Computed values

rev-vdW-DF2 predicts that SnCdO2 (space group No. 8) (ε_biax = -1% in the (010) plane) has an energy relative to the unstrained cell of 0.963 meV/atom and a mean in-plane stress, positive in tension of -0.944 GPa. r2SCAN gives SiC (silicon carbide) (space group No. 44) a density of states within about 0.2 eV of the Fermi level of 0.202 states/eV per atom.